Calculated properties

Zn<sub>2</sub>AuTi (F-43m), (110) slab, t<sub>film</sub> = 8.8 Å
functional: r²SCAN+SOC
density of electronic states g(E) within roughly 0.2 eV on either side of the Fermi level: 0.546 states/eV per atom

Ta4Nb5 (P-3m1), Pb substituting for Ta (next to 8 Nb), 1 in 16
functional: PET-OMat-S (machine-learned potential)
substitutional energy: 0.93 eV

Ni<sub>5</sub>Sc<sub>4</sub>Y (P4/mmm)
functional: PBEsol
atomic volume: 15.8 Å^3/atom

NbS<sub>2</sub> (niobium disulphide) (P-6m2), free-standing 2D crystal, 3L
functional: r²SCAN+D3(BJ)
theoretical band-gap energy: 0.00 eV
lab value: bulk NbS2 (phase not stated): band gap 0 eV (a metal, no gap)

InSnVBr6 (P312)
functional: rev-vdW-DF2
maximum atom-resolved spin moment: 2.091 μB

Al<sub>3</sub>CoSc<sub>2</sub> (P6<sub>3</sub>/mmc), neutral Co antisite on the Sc site (Co<sub>Sc</sub>), 36 atoms/cell
functional: r²SCAN
remark: doubtful: the cells may be in different spin or electronic states, so their differences needn't come from the stated change
density of electronic states g(E) within roughly 0.4 eV on either side of the Fermi level: 0.556 states/eV per atom

AuPt<sub>3</sub> (R-3m), neutral interstitial B (B<sub>i</sub>), supercell size: 36 atoms, chemical potential limit: Pt-rich
functional: PET-OMat-S (machine-learned potential)
formation energy: -0.64 eV

Bi<sub>2</sub>PdY (P4/nmm)
functional: vdW-DF3-opt2
density of electronic states g(E) within roughly 0.2 eV on either side of the Fermi level: 0.564 states/eV per atom

Ge<sub>5</sub>Si (P2<sub>1</sub>), (001) slab, slab thickness 11.8 Å, H-passivated
functional: HSE06
theoretical band-gap energy: 1.59 eV

Fe2Co2Ni (R3m), (11-20) surface, 3.7 Å film
functional: r²SCAN
surface energy σ: 2.39 J m⁻²

Co6AlSi (P4/mmm)
functional: PBEsol+DMFT
largest persistent d-electron local moment in the paramagnet: 0.795 μB
highest instantaneous on-site magnetic moment of the d electrons: 1.566 μB

In<sub>2</sub>Mg<sub>2</sub>Co (P4/mmm)
functional: rVV10
density of electronic states g(E) within roughly 0.4 eV on either side of the Fermi level: 0.514 states/eV per atom
highest phonon frequency at q = 0 for the cell used in the calculation: 366.0 cm⁻¹